Simulation summary

Within rev-vdW-DF2, SiH3CH3 adsorbed on Si-terminated tetragonal WSi2(112) precovered with 16.9 F per nm² (1.24 nm² cell) (remark: this method missed its lab check on clean surfaces; the surface itself rearranges; the layer rearranges into a lower form than its reference; the layer has a lower arrangement that the search missed; may include a further rebuilding of the surface) is found to have a ΔE<sub>ads</sub> (negative for stable adsorption) of -0.31 eV and an adsorption energy relative to that on the clean surface (positive = destabilized) of 0.00 eV.
Ru(EtCp)2 adsorbed on bare MgO(100) (molecular adsorption, coverage 0.71 nm⁻²) was studied in ωB97M-V//r2SCAN+rVV10 (remark: not checked against measurements), where its binding energy to the surface (negative if bound) equals -0.90 eV.
SiH<sub>4</sub> adsorbed on Si-terminated CoSi<sub>2</sub>(111) precovered with 5.4 Co per nm² (simulation cell of 1.12 nm² in the surface plane) was studied in optB88-vdW//rev-vdW-DF2 (remark: the same calculation in rev-vdW-DF2 missed its lab check on clean surfaces; an adsorbed state may be short-lived; it may split as it lands), where its ΔE<sub>ads</sub> (negative for stable adsorption) equals -1.67 eV.
CO(ads) on (Al,Ni)-terminated NiAl(110) with Al(CH<sub>3</sub>)(ads) already present at 4.3 nm⁻² (simulation cell of 0.94 nm² in the surface plane) was studied in RPBE//rev-vdW-DF2 (remark: the same calculation in rev-vdW-DF2 missed its lab check on clean surfaces), where its ΔE<sub>ads</sub> (negative for stable adsorption) equals -0.89 eV and its adsorption energy relative to that on the clean surface (positive = destabilized) equals 0.03 eV.
CH4 adsorbed on Ge(111), with one Cl on each top Ge atom (coverage 0.80 per nm², intact) was studied in HSE06-D3//r2SCAN+rVV10 (remark: not checked against measurements), where its binding energy to the surface (negative if bound) equals -0.11 eV.
Within r2SCAN+rVV10//rev-vdW-DF2, Rh(acac)(CO)2 adsorbed on Rh(211) precovered with 7.9 NH per nm² (1.78 nm² cell, acac: acetylacetonate) (remark: the same calculation in rev-vdW-DF2 missed its lab check on clean surfaces; the slab's lower magnetic state isn't used) is found to have a ΔE<sub>ads</sub> (negative for stable adsorption) of -2.25 eV.
Within r2SCAN+rVV10, atomic N adsorbed on OCH<sub>3</sub>-terminated α-cristobalite SiO<sub>2</sub>(101) at 4.9 OCH<sub>3</sub> per nm² (adsorbate loading of 0.61 per nm²) (remark: not checked against measurements; at best metastable, as a reacted form is lower in r2SCAN+rVV10) is found to have a binding energy to the surface (negative if bound) of -0.09 eV and an energy of adsorption from half an isolated N<sub>2</sub> molecule of 4.70 eV.
Within r2SCAN+rVV10, CH4 adsorbed on Cu(100), with half a layer of Cl in fourfold hollows (c(2×2)) (coverage 0.99 per nm², intact) (remark: not checked against measurements) is found to have a binding energy to the surface (negative if bound) of -0.13 eV.